DFT results

Within r2SCAN with the gap of HSE06, with independent particles, 6H-barium titanium oxide is found to have an optical constant k of the film at 633 nm of 0.00 and a n$_{film}$(633 nm) of 2.29.

TiGeO4 (P-421m) was studied in r2SCAN with the gap of HSE06, with independent particles, where its optical constant k of the film at 633 nm equals 0.00 and its n$_{film}$(633 nm) equals 2.26.

Within r2SCAN with the gap of HSE06, with independent particles, Li2Ti4O9 (P-3c1) is found to have an optical constant k of the film at 633 nm of 0.00 and a n$_{film}$(633 nm) of 2.27.

silicon(IV) sulfide (Fdd2) was studied in r2SCAN with the gap of HSE06, with independent particles, where its optical constant k of the film at 633 nm equals 0.00 and its n$_{film}$(633 nm) equals 2.26.

CaTiGeO$_{5}$ (C2/c) was studied in r2SCAN with the gap of HSE06, with independent particles, where its optical constant k of the film at 633 nm equals 0.00 and its n$_{film}$(633 nm) equals 2.03.

CaPbTi$_{2}$O$_{6}$ (Pmc2$_{1}$) was studied in r2SCAN with the gap of HSE06, with independent particles, where its optical constant k of the film at 633 nm equals 0.00 and its n$_{film}$(633 nm) equals 2.44.

Within r2SCAN with the gap of HSE06, with independent particles, dolomite-type barium titanium borate is found to have an optical constant k of the film at 633 nm of 0.00 and a n$_{film}$(633 nm) of 1.91.

Bi$_{2}$GeTe$_{4}$ (R$\bar{3}$m) was studied in r2SCAN+rVV10 with the gap of HSE06, with independent particles, where its optical constant k of the film at 633 nm equals 5.02 and its n$_{film}$(633 nm) equals 7.71.

Bi$_{2}$Ge$_{3}$O$_{9}$ (P6$_{3}$/m) was studied in r2SCAN with the gap of HSE06, with independent particles, where its optical constant k of the film at 633 nm equals 0.00 and its n$_{film}$(633 nm) equals 1.90.

MgZn$_{4}$Te$_{5}$ (P3m1) was studied in r2SCAN with the gap of HSE06, with independent particles, where its optical constant k of the film at 633 nm equals 0.00 and its n$_{film}$(633 nm) equals 2.82.

Within r2SCAN with the gap of HSE06, with independent particles, ilmenite CdTiO3 (R-3) is found to have an optical constant k of the film at 633 nm of 0.00 and a n$_{film}$(633 nm) of 2.23.

BaCaTi$_{2}$O$_{6}$ (Amm2) was studied in r2SCAN with the gap of HSE06, with independent particles, where its optical constant k of the film at 633 nm equals 0.00 and its n$_{film}$(633 nm) equals 2.14.

Within r2SCAN with the gap of HSE06, with independent particles, MgCd$_{2}$ZnTe$_{4}$ (I$\bar{4}$) is found to have an optical constant k of the film at 633 nm of 0.00 and a n$_{film}$(633 nm) of 2.84.

Within r2SCAN+rVV10 with the gap of HSE06, with independent particles, Cd$_{3}$BeTe$_{4}$ (I$\bar{4}$2m) is found to have an optical constant k of the film at 633 nm of 0.00 and a n$_{film}$(633 nm) of 2.96.

hafnium germanate (I4$_{1}$/a) was studied in r2SCAN+rVV10 with the gap of HSE06, with independent particles, where its optical constant k of the film at 633 nm equals 0.00 and its n$_{film}$(633 nm) equals 2.02.

MgCdSe$_{2}$ (Pna2$_{1}$) was studied in r2SCAN+rVV10 with the gap of HSE06, with independent particles, where its optical constant k of the film at 633 nm equals 0.00 and its n$_{film}$(633 nm) equals 2.37.